Formula & Space group & Theory & Result & measured \\
\hline
Zr$_{5}$Nb$_{11}$N$_{4}$ & P4mm, No. 99 & r²SCAN & D$_{calc}$ 7.98 g/cc; energy relative to the most stable decomposition products 34 meV per atom; cohesive energy of the solid 6.67 eV atom⁻¹; Fermi-level density of states 0.98 per eV per atom & - \\
RbClO4 & Pnna & r²SCAN & D$_{calc}$ 2.85 g/cc; energy relative to the most stable decomposition products 43 meV per atom; cohesive energy of the solid 2.95 eV atom⁻¹ & RbClO4 (Pnma): density = 3.04 g/cm³ (298 K) \\
LiGeP & R-3m & rev-vdW-DF2 & D$_{calc}$ 3.50 g/cc; Fermi-level density of states 0.039 per eV per atom & - \\
MgFe$_{2}$P$_{2}$ & I4/mmm, No. 139 & PBE & D$_{calc}$ 5.07 g/cc; energy relative to the most stable decomposition products -13 meV per atom; cohesive energy of the solid 4.27 eV atom⁻¹; Fermi-level density of states 0.57 per eV per atom & - \\
Li11Co2N7 & P1 & r²SCAN & D$_{calc}$ 2.64 g/cc; energy relative to the most stable decomposition products 67 meV per atom; cohesive energy of the solid 3.37 eV atom⁻¹ & - \\
NaGdTi2O6 & No. 31 & r2SCAN+U & D$_{calc}$ 5.55 g/cc & - \\
Cs2SbBr5 & I4mm & r2SCAN+rVV10 & D$_{calc}$ 4.18 g/cc; energy relative to the most stable decomposition products 27 meV per atom; cohesive energy of the solid 2.88 eV atom⁻¹ & - \\
LiIrGe$_{4}$ & I4/mcm, No. 140 & r²SCAN & D$_{calc}$ 8.59 g/cc; cohesive energy of the solid 4.28 eV atom⁻¹; Fermi-level density of states 0.15 per eV per atom & - \\